Formula; Symmetry; Case; Theory; Remark; Result
rhombohedral Al1 As1 Ga1 Sb1; R3m; p-type conduction; r2SCAN + SOC; The undoped crystal's own electrons and holes change the coefficient by 10 μV/K or more up to 10¹⁹ per cm³ at 300 K, up to 10¹⁹ at 600 K and up to 10²⁰ at 900 K, and the second set's often at heavier doping and lower temperature too. Those values, of which some even have their sign reversed, hang on the gap, and on giving electrons and holes the same relaxation time. r2SCAN usually makes a gap too narrow. HSE06 gives these bands a gap of 0.04 eV; "Seebeck coefficient at 900 K (doping 1e+18 per cm³) -34 μV/K; Seebeck coefficient at 900 K (doping 1e+19 per cm³) -2 μV/K; Seebeck coefficient at 900 K (doping 1e+20 per cm³) 145 μV/K; Seebeck coefficient at 900 K (doping 1e+21 per cm³) 81 μV/K"
trigonal barium zinc oxide; P3_121; p-type conduction; HSE06 + SOC; -; "Seebeck coefficient at 900 K (doping 1e+18 per cm³) 860 μV/K; Seebeck coefficient at 900 K (doping 1e+19 per cm³) 662 μV/K; Seebeck coefficient at 900 K (doping 1e+20 per cm³) 464 μV/K; Seebeck coefficient at 900 K (doping 1e+21 per cm³) 268 μV/K"
orthorhombic sodium trichloride; Pnma; p-type conduction; r2SCAN + SOC; The holes are so heavy that they may hop rather than move in bands, which the calculation assumes; "Seebeck coefficient at 900 K (doping 1e+18 per cm³) 875 μV/K; Seebeck coefficient at 900 K (doping 1e+19 per cm³) 677 μV/K; Seebeck coefficient at 900 K (doping 1e+20 per cm³) 478 μV/K; Seebeck coefficient at 900 K (doping 1e+21 per cm³) 282 μV/K"
tetragonal O1 Se1 Zn2; I-42d; CB electrons; HSE06 + SOC; -; "Seebeck coefficient at 900 K (doping 1e+18 per cm³) -403 μV/K; Seebeck coefficient at 900 K (doping 1e+19 per cm³) -213 μV/K; Seebeck coefficient at 900 K (doping 1e+20 per cm³) -74 μV/K"
double perovskite caesium sodium bismuth chloride; -; p-type conduction; HSE06 + SOC; -; "Seebeck coefficient at 900 K (doping 1e+18 per cm³) 773 μV/K; Seebeck coefficient at 900 K (doping 1e+19 per cm³) 575 μV/K; Seebeck coefficient at 900 K (doping 1e+20 per cm³) 376 μV/K; Seebeck coefficient at 900 K (doping 1e+21 per cm³) 169 μV/K"
rhombohedral Al1 P1 Si1; R3m; p-type conduction; r2SCAN + SOC; -; "Seebeck coefficient at 900 K (doping 1e+18 per cm³) 642 μV/K; Seebeck coefficient at 900 K (doping 1e+19 per cm³) 448 μV/K; Seebeck coefficient at 900 K (doping 1e+20 per cm³) 254 μV/K; Seebeck coefficient at 900 K (doping 1e+21 per cm³) 92 μV/K"
orthorhombic Ni1 Si1 Te1; Pca2_1; CB electrons; r2SCAN + SOC; The undoped crystal's own electrons and holes change the coefficient by 10 μV/K or more up to 10²⁰ per cm³ at 300 K, up to 10²¹ at 600 K and up to 10²¹ at 900 K, and the second set's often at heavier doping and lower temperature too. Those values, of which some even have their sign reversed, hang on the overlap, and on giving electrons and holes the same relaxation time. r2SCAN can close a real gap. HSE06 gives these bands no gap; "Seebeck coefficient at 900 K (doping 1e+18 per cm³) 65 μV/K; Seebeck coefficient at 900 K (doping 1e+19 per cm³) 65 μV/K; Seebeck coefficient at 900 K (doping 1e+20 per cm³) 58 μV/K; Seebeck coefficient at 900 K (doping 1e+21 per cm³) -37 μV/K"
monoclinic Cu1 Sb1 Se3 Sn1; P2_1/m; p-type conduction; r2SCAN + SOC; The undoped crystal's own electrons and holes change the coefficient by 10 μV/K or more up to 10¹⁹ per cm³ at 600 K and up to 10²⁰ at 900 K, and the second set's often at heavier doping and lower temperature too. Those values, of which some even have their sign reversed, hang on the gap, and on giving electrons and holes the same relaxation time. r2SCAN usually makes a gap too narrow. HSE06 gives these bands a gap of 0.66 eV; "Seebeck coefficient at 900 K (doping 1e+18 per cm³) -7 μV/K; Seebeck coefficient at 900 K (doping 1e+19 per cm³) 91 μV/K; Seebeck coefficient at 900 K (doping 1e+20 per cm³) 235 μV/K; Seebeck coefficient at 900 K (doping 1e+21 per cm³) 92 μV/K"
HfP2; Pnma; holes; r2SCAN + SOC; The undoped crystal's own electrons and holes change the coefficient by 10 μV/K or more up to 10²¹ per cm³ at 300 K, up to 10²¹ at 600 K and up to 10²¹ at 900 K, and the second set's often at heavier doping and lower temperature too. Those values, of which some even have their sign reversed, hang on the overlap, and on giving electrons and holes the same relaxation time. r2SCAN can close a real gap. HSE06 gives these bands no gap; "Seebeck coefficient at 900 K (doping 1e+18 per cm³) -9 μV/K; Seebeck coefficient at 900 K (doping 1e+19 per cm³) -9 μV/K; Seebeck coefficient at 900 K (doping 1e+20 per cm³) -7 μV/K; Seebeck coefficient at 900 K (doping 1e+21 per cm³) 8 μV/K"
Be2TeSe; P-4m2; electrons; HSE06 + SOC; -; "Seebeck coefficient at 900 K (doping 1e+18 per cm³) -543 μV/K; Seebeck coefficient at 900 K (doping 1e+19 per cm³) -349 μV/K; Seebeck coefficient at 900 K (doping 1e+20 per cm³) -182 μV/K"
cubic indium aluminum antimonide In7AlSb8; F-43m; p-type conduction; HSE06 + SOC; -; "Seebeck coefficient at 900 K (doping 1e+18 per cm³) 0 μV/K; Seebeck coefficient at 900 K (doping 1e+19 per cm³) 341 μV/K; Seebeck coefficient at 900 K (doping 1e+20 per cm³) 184 μV/K; Seebeck coefficient at 900 K (doping 1e+21 per cm³) 61 μV/K"
cubic Ca6 F1 Ge2 N1; Fm-3m; CB electrons; r2SCAN + SOC; The undoped crystal's own electrons and holes change the coefficient by 10 μV/K or more up to 10¹⁸ per cm³ at 600 K and up to 10¹⁹ at 900 K, and the second set's often at heavier doping and lower temperature too. Those values hang on the gap, and on giving electrons and holes the same relaxation time. r2SCAN usually makes a gap too narrow. HSE06 gives these bands a gap of 0.66 eV; "Seebeck coefficient at 900 K (doping 1e+18 per cm³) -24 μV/K; Seebeck coefficient at 900 K (doping 1e+19 per cm³) -255 μV/K; Seebeck coefficient at 900 K (doping 1e+20 per cm³) -163 μV/K; Seebeck coefficient at 900 K (doping 1e+21 per cm³) -64 μV/K"
trigonal Al3 Ca3 O14 Sb1 Si2; P321; p-type conduction; r2SCAN + SOC; The holes are so heavy that they may hop rather than move in bands, which the calculation assumes; "Seebeck coefficient at 900 K (doping 1e+18 per cm³) 862 μV/K; Seebeck coefficient at 900 K (doping 1e+19 per cm³) 664 μV/K; Seebeck coefficient at 900 K (doping 1e+20 per cm³) 465 μV/K; Seebeck coefficient at 900 K (doping 1e+21 per cm³) 268 μV/K"
Mg2BN2Br; C2/c; electrons; HSE06 + SOC; -; "Seebeck coefficient at 900 K (doping 1e+18 per cm³) -500 μV/K; Seebeck coefficient at 900 K (doping 1e+19 per cm³) -305 μV/K; Seebeck coefficient at 900 K (doping 1e+20 per cm³) -130 μV/K"
orthorhombic calcium silver antimonide CaAgSb; Pnma; CB electrons; r2SCAN + SOC; The undoped crystal's own electrons and holes change the coefficient by 10 μV/K or more up to 10¹⁹ per cm³ at 300 K, up to 10¹⁹ at 600 K and up to 10²⁰ at 900 K, and the second set's often at heavier doping and lower temperature too. Those values, of which some even have their sign reversed, hang on the gap, and on giving electrons and holes the same relaxation time. r2SCAN usually makes a gap too narrow. HSE06 gives these bands a gap of 0.33 eV; "Seebeck coefficient at 900 K (doping 1e+18 per cm³) 4 μV/K; Seebeck coefficient at 900 K (doping 1e+19 per cm³) -39 μV/K; Seebeck coefficient at 900 K (doping 1e+20 per cm³) -210 μV/K; Seebeck coefficient at 900 K (doping 1e+21 per cm³) -107 μV/K"
LiGeNbO5; Pnma; holes; r2SCAN + SOC; -; "Seebeck coefficient at 900 K (doping 1e+18 per cm³) 792 μV/K; Seebeck coefficient at 900 K (doping 1e+19 per cm³) 594 μV/K; Seebeck coefficient at 900 K (doping 1e+20 per cm³) 396 μV/K; Seebeck coefficient at 900 K (doping 1e+21 per cm³) 197 μV/K"